{"formula": "KSrP", "sg": "F-43m, cubic", "xc": "MS2", "calculated band-gap energy [eV]": 1.7}
{"formula": "Cd2GeSiAs4", "sg": "I-4", "case": "at 6 GPa", "xc": "DFT-HSE06", "calculated band-gap energy [eV]": 1.5}
{"formula": "Ag3Y6Al2In", "sg": "Immm, orthorhombic", "xc": "DFT-HSE06", "calculated band-gap energy [eV]": 0.0}
{"formula": "alpha-diplatinum silicide", "case": "-2.4% equibiaxial strain in (100)", "xc": "HSE12", "calculated band-gap energy [eV]": 0.0}
{"formula": "zinc-blende ZnSe", "sg": "F-43m", "case": "+1.5% uniaxial strain along [001]", "experiment": "unstrained ZnSe (F-43m): band gap 2.8 eV (0 K)", "xc": "PBE0-1/3", "calculated band-gap energy [eV]": 3.6}
{"formula": "CdHg3ZnTe5", "sg": "R3m, rhombohedral", "xc": "HISS+SOC", "calculated band-gap energy [eV]": 0.4}
{"formula": "Sn2PbZnSeTe3", "sg": "Amm2, orthorhombic", "xc": "DFT-HSE06", "calculated band-gap energy [eV]": 0.2}
{"formula": "FeB-type manganese monoboride", "case": "-1% equibiaxial strain in (100)", "experiment": "unstrained MnB (Pnma): band gap 0 eV (a metal, no gap)", "xc": "DFT-r2SCAN", "calculated band-gap energy [eV]": 0.0}
{"formula": "CsAuTeSe2", "sg": "C2/c, monoclinic", "xc": "DFT-r2SCAN", "calculated band-gap energy [eV]": 1.3}
{"formula": "Ba2CuAgCd2S5", "sg": "Cm, monoclinic", "case": "ε_biax = +2.25% in the (001) plane, all other strains zero", "xc": "GW (G0W0@r2SCAN)", "calculated band-gap energy [eV]": 1.7}
{"formula": "Pb5SnS5Se", "sg": "P3m1, trigonal", "case": "+1.2% equibiaxial strain in (0001)", "xc": "AM05", "remark": "doubtful: the gap is so narrow that the bands may be crossed or inverted", "calculated band-gap energy [eV]": 0.0}
{"formula": "AgGaTe2 (silver gallium telluride)", "sg": "R3m, rhombohedral", "case": "fixed AgInTe2 cell", "experiment": "unstrained AgGaTe2 (chalcopyrite, I-42d): band gap 1.32 eV (direct)", "xc": "HSE03", "calculated band-gap energy [eV]": 0.0}